Computed values

We ran r²SCAN+rVV10 on the W(110)/w-ZnO(0001)/W(110) capacitor in short circuit (thickness 8 cation planes, bcc W lattice-matched to the film, single-domain) (remark: not checked against measurements; an interface reacted) and found that its out-of-plane strain at the film centre with respect to bulk constrained to the same in-plane lattice is 0.1 %.